Crystal; Space group; System; Functional; Remark; Surface energy γ relative to the bulk crystal and gas-phase H2 [J/m²]
orthorhombic SnSi2Ge3; No. 44; (0 1 0) surface, H-capped slab of thickness 12.1 Å; DFT-PBEsol; -; 0.256
Si2GeSn; P3m1; (11-20) surface, 8.2 Å film, hydrogen-capped; PW91; doubtful: it includes the strain energy of another functional's geometry; 0.080
trigonal ordered Ge0.25Si0.75; No. 156; (11-20) surface, H-capped slab of thickness 3.9 Å; DFT-PBEsol; -; 0.211
diamond cubic Si; Fd-3m; (111) surface, 9.5 Å film, hydrogen-capped; TPSS; doubtful: it includes the strain energy of another functional's geometry; 0.032